Computed values

monoclinic ArCsZnCl3 (P21, No. 4) by r2SCAN => total magnetic moment per atom 0.00 Bohr magnetons per atom
rhombohedral CaTi(BO3)2 (R-3, No. 148) by r2SCAN+rVV10 => total magnetic moment per atom 0.00 Bohr magnetons per atom
hexagonal cobalt oxide (Co3O4) (P63mc, No. 186) by r2SCAN => total magnetic moment per atom 0.00 Bohr magnetons per atom
monoclinic manganese cobalt iridium silicide (MnCoIr2Si2) (P21/m, No. 11) by r2SCAN => total magnetic moment per atom 0.00 Bohr magnetons per atom
trigonal vanadium rhenium chloride (VReCl6) (P-31m, No. 162) by r2SCAN+U => total magnetic moment per atom 0.00 Bohr magnetons per atom
tetragonal potassium copper tungsten sulfide (KCuWS4) (I-4, No. 82) by r2SCAN => total magnetic moment per atom 0.00 Bohr magnetons per atom
Lu4Ta2O11 (P-1) by PBE => total magnetic moment per atom 0.00 Bohr magnetons per atom
hexagonal cesium tantalum sulfide (CsTaS3) (P63mc, No. 186) by PBE => total magnetic moment per atom 0.00 Bohr magnetons per atom
BiScF6 (Fm-3m) by PBE => total magnetic moment per atom 0.00 Bohr magnetons per atom
orthorhombic rubidium chromium iodide (RbCrI3) (Pnma, No. 62) by r2SCAN+rVV10 (remark: the magnetic order is undecided) => total magnetic moment per atom 0.80 Bohr magnetons per atom
tetragonal potassium silver copper selenide (KAgCuSe2) (I-4m2, No. 119) by r2SCAN => total magnetic moment per atom 0.00 Bohr magnetons per atom
Sr3Fe2O5Br2 (I4/mmm) by r2SCAN+U => total magnetic moment per atom 0.00 Bohr magnetons per atom
OsGeP4 (C2/c) by r2SCAN => total magnetic moment per atom 0.00 Bohr magnetons per atom
YCu3Cr4O12 (Im-3) by r2SCAN => total magnetic moment per atom 0.00 Bohr magnetons per atom
orthorhombic KMnHO (Pca21, No. 29) by r2SCAN+rVV10 => total magnetic moment per atom 0.00 Bohr magnetons per atom
tetragonal TlBa2La2Cu2O9 (I4/mmm, No. 139) by r2SCAN => total magnetic moment per atom 0.00 Bohr magnetons per atom
triclinic calcium manganese nitride (Ca3Mn4N7) (P1, No. 1) by r2SCAN => total magnetic moment per atom 0.93 Bohr magnetons per atom
Cs3Zr2Cl9 (P63/mmc) by r2SCAN+rVV10 => total magnetic moment per atom 0.00 Bohr magnetons per atom
B1 AgBr by r2SCAN+rVV10 => total magnetic moment per atom 0.00 Bohr magnetons per atom
monoclinic MnSiO3 (C2/c, No. 15) by r2SCAN+U => total magnetic moment per atom 0.00 Bohr magnetons per atom
monoclinic lithium strontium manganese nitride (Li5Sr4Mn2N8) (C2, No. 5) by r2SCAN (remark: the magnetic order is undecided) => total magnetic moment per atom 0.00 Bohr magnetons per atom
tetragonal Ce2Sc2Si2N (I4/mmm, No. 139) by PBE => total magnetic moment per atom 0.39 Bohr magnetons per atom
orthorhombic sodium silver molybdenum oxide (NaAgMoO4) (I212121, No. 24) by r2SCAN => total magnetic moment per atom 0.00 Bohr magnetons per atom
rhombohedral titanium tungsten carbide (Ti4WC5) (R-3m, No. 166) by r2SCAN => total magnetic moment per atom 0.00 Bohr magnetons per atom
orthorhombic MgAl2SiN4 (Pmn21, No. 31) by r2SCAN => total magnetic moment per atom 0.00 Bohr magnetons per atom
tetragonal copper cobalt oxide (Cu3Co3O8) (P-4m2, No. 115) by r2SCAN+U => total magnetic moment per atom 0.43 Bohr magnetons per atom
monoclinic LaB3O6 (C2, No. 5) by HSE06 => total magnetic moment per atom 0.00 Bohr magnetons per atom
S2Br2 (Aea2) by rev-vdW-DF2 => total magnetic moment per atom 0.00 Bohr magnetons per atom
orthorhombic potassium sodium scandium arsenide (K2NaScAs2) (Ibam, No. 72) by HSEsol => total magnetic moment per atom 0.00 Bohr magnetons per atom
hexagonal intermetallic NaBaBi (P-62m, No. 189) by HSEsol => total magnetic moment per atom 0.00 Bohr magnetons per atom
V2H (Ibam) by r2SCAN => total magnetic moment per atom 0.00 Bohr magnetons per atom
hexagonal sodium copper selenide (NaCuSe) (P63/mmc, No. 194) by HSE06+D3 => total magnetic moment per atom 0.00 Bohr magnetons per atom